PET-MAD-S 1.6+D3(BJ) (machine-learned potential) gives a two-dimensional (2D) nanosheet of ordered WS1.75Te0.25 [Cm] (2-layer stack) a cleavage energy of 0.46 J/m2.
DFT (r2SCAN) predicts that a phosphorus atom occupying a carbon lattice site (P_C) in TiZrCN [R3m] (substitution level 1/7) has a lattice constant a of 3.211 Å, a lattice constant c of 15.63 Å, a mean distance from the doped site to its 6 nearest neighbours of 2.427 Å and a change in volume per atom of 3.515 %.
RPBE predicts that ordered Nb0.5Ta0.5Si(010) surface [Amm2] (4.9 Å thin film) has a work function of 3.99 eV.
DFT (r2SCAN) predicts that ordered In0.5Sc0.25Al0.25N(010) surface [Cm] (6.9 Å thin film) has a computed smallest direct gap of 1.556 eV.
DFT (PBEsol) gives a mercury atom occupying a cadmium lattice site (Hg_Cd) in NaTl-type LiCd [Fd-3m] (3.12% Hg doping) a lattice constant a of 6.591 Å, a mean distance from the doped site to its 8 nearest neighbours of 2.849 Å and a change in volume per atom of -0.305 %.
DFT (r2SCAN) gives chalcopyrite silver indium selenide(110) surface [I-42d] (6.6 Å thin film) an electron affinity of 4.15 eV.
vdW-DF-C09 gives a two-dimensional (2D) nanosheet of NbSTe [R3m] (3-layer stack) a density of states within about 0.2 eV of the Fermi level of 1.115 states/eV per atom.
DFT (PBE) gives a neutral H interstitial in tetragonal WSi2 [I4/mmm] (under +1% of biaxial strain in the (001) plane, 27-atom cell, W-rich) a formation energy of 1.50 eV.
PET-OMAD-S (machine-learned potential) predicts that SbGaSe2Te [Cm] (remark: doubtful: it includes the strain energy of another functional's geometry) has a formation energy of -0.24 eV/atom.
DFT (PBEsol) predicts that indium arsenide has a lattice constant a of 6.092 Å. Experiment gives it a = 6.059 Å (zincblende).
PET-OMAD-S (machine-learned potential) gives Cd3SSeTe(010) surface [Imm2] (8.8 Å thin film) a surface energy of 0.30 J/m2.
DFT-LDA predicts that a neutral Y-on-Ga antisite (7-fold site) in LiYGa4 [P-6m2] (36-atom cell) has a density of states within about 0.4 eV of the Fermi level of 0.278 states/eV per atom.
WC predicts that the (010) surface of Li4SiGeO6 [Cm] (14.2 Å film) has an ionization energy of 5.96 eV.
DFT (PBE) gives Al5GaN6 [P31m] a mean electron effective mass of 0.29 m_e.
DFT (r2SCAN) gives a neutral I vacancy in a sheet of YCI (24-atom cell) a height between the outermost atoms of 6.993 Å, a mean outward shift of the defect site's first shell of neighbours of 0.125 Å and a largest shift of a host atom of 0.131 Å.
DFT (PBE) predicts that ordered In0.5Ga0.5As0.5Sb0.5(11-20) surface [P3m1] (4.4 Å thin film) has an electron affinity of 3.73 eV.
PET-OMAD-S (machine-learned potential) predicts that TaW [Cmmm] has a volume of 16.5 Å³/atom.
r2SCAN0 predicts that ordered Si0.5Ge1.5COS [P1] (remark: doubtful: it includes the strain energy of another functional's geometry) has an energy of mixing from Ge2COS and Si2COS in the Cc structure of -9.314 meV/atom.
DFT (PBE) predicts that a neutral Pd-on-As antisite in PdAs2 [Pa-3] (24-atom cell) has a density of states within about 0.4 eV of the Fermi level of 0.278 states/eV per atom.
DFT (r2SCAN) predicts that NbW3(010) surface [Cmmm] (9.0 Å thin film) has a work function of 4.78 eV.
DFT (PBEsol) predicts that CoAgCu2(11-20) surface [P-6m2] (5.2 Å thin film) (remark: doubtful) has a spin polarisation near the Fermi level of -45.67 %.
DFT (PBE) gives an indium atom occupying a silicon lattice site (In_Si) (next to 5 Si and 5 W) in ordered W0.75Mo0.25Si2 [Pmmm] (substitution level 1/16) a substitution energy of 2.50 eV.
PBE+D3(BJ) predicts that ordered Ba0.75Sr0.25FCl [I4mm] has a computed band gap of 5.50 eV.
DFT (r2SCAN) predicts that a two-dimensional (2D) nanosheet of ScGeBiTe4 [R3m] (thickness 1 layer) (remark: doubtful) has an ionization energy of 5.99 eV.